Computed values

Boltzmann equation in r²SCAN+rVV10 run on As4Si2Sr3 (space group C2/c, No. 15) finished: wave-like tunneling fraction of the lattice thermal conductivity at 300 K from the Boltzmann transport equation with r2SCAN = 6.00 %, max-to-min anisotropy ratio of the phonon thermal conductivity at 300 K from r²SCAN BTE calculations = 1.42, minimum principal component of κph(300 K) from the BTE at the r²SCAN level = 3.09 W m-1 K-1, mean relative phonon linewidth at 300 K (BTE, r2SCAN) = 1.00 %, direction-averaged lattice contribution to the thermal conductivity at 300 K from Boltzmann transport theory at the r2SCAN level = 3.65 W m-1 K-1, average κ_lat (r2SCAN+vdW, 300 K, grain size 20 nm) = 1.614 W m-1 K-1
Boltzmann equation in r²SCAN run on AgCdInPo3 (space group Cm) finished: wave-like tunneling fraction of the lattice thermal conductivity at 300 K from the Boltzmann transport equation with r2SCAN = 8.00 %, mean relative phonon linewidth at 300 K (BTE, r2SCAN) = 6.60 %
Boltzmann equation in r²SCAN+rVV10 run on Sn2Te3 (space group R-3m, No. 166) finished: wave-like tunneling fraction of the lattice thermal conductivity at 300 K from the Boltzmann transport equation with r2SCAN = 4.22 %, mean phonon Γ/ω (r2SCAN+vdW, 300 K) = 2.0 %
Boltzmann equation in r²SCAN run on zircon-type O4VY finished: wave-like tunneling fraction of the lattice thermal conductivity at 300 K from the Boltzmann transport equation with r2SCAN = 4.99 %, max-to-min anisotropy ratio of the phonon thermal conductivity at 300 K from r²SCAN BTE calculations = 1.43, minimum principal component of κph(300 K) from the BTE at the r²SCAN level = 8.05 W m-1 K-1, mean relative phonon linewidth at 300 K (BTE, r2SCAN) = 1.93 %, direction-averaged lattice contribution to the thermal conductivity at 300 K from Boltzmann transport theory at the r2SCAN level = 9.20 W m-1 K-1, average lattice thermal conductivity at 300 K for a grain size of 20 nm (r2SCAN) = 4.42 W m-1 K-1; vs measured: thermal conductivity 7 W/(m K) (single crystal, along a, undoped, approximate literature average)
Boltzmann equation in r²SCAN run on O19Ta7Y (space group P-6c2, No. 188) finished: wave-like tunneling fraction of the lattice thermal conductivity at 300 K from the Boltzmann transport equation with r2SCAN = 32.09 %, mean relative phonon linewidth at 300 K (BTE, r2SCAN) = 4.36 %
Boltzmann equation in r²SCAN run on forsterite (Mg2O4Si) (space group Pnma, No. 62) finished: wave-like tunneling fraction of the lattice thermal conductivity at 300 K from the Boltzmann transport equation with r2SCAN = 5.00 %, max-to-min anisotropy ratio of the phonon thermal conductivity at 300 K from r²SCAN BTE calculations = 2.14, lowest directional κL at 300 K (r2SCAN) = 6.54 W m-1 K-1, mean relative phonon linewidth at 300 K (BTE, r2SCAN) = 1.20 %, direction-averaged lattice contribution to the thermal conductivity at 300 K from Boltzmann transport theory at the r2SCAN level = 10.86 W m-1 K-1; vs measured: thermal conductivity 3.3 W/(m K) (forsterite, ceramic)
Boltzmann equation in r²SCAN run on Ca2CoCuN2 (space group Pmmm, No. 47) finished: wave-like tunneling fraction of the lattice thermal conductivity at 300 K from the Boltzmann transport equation with r2SCAN = 1.55 %, mean relative phonon linewidth at 300 K (BTE, r2SCAN) = 1.13 %
Boltzmann equation in r²SCAN run on karrooite (MgTi2O5) (space group Cmcm) finished: wave-like tunneling fraction of the lattice thermal conductivity at 300 K from the Boltzmann transport equation with r2SCAN = 7.18 %, max-to-min anisotropy ratio of the phonon thermal conductivity at 300 K from r²SCAN BTE calculations = 1.18, lowest directional κL at 300 K (r2SCAN) = 9.24 W m-1 K-1, mean relative phonon linewidth at 300 K (BTE, r2SCAN) = 2.89 %, direction-averaged lattice contribution to the thermal conductivity at 300 K from Boltzmann transport theory at the r2SCAN level = 9.93 W m-1 K-1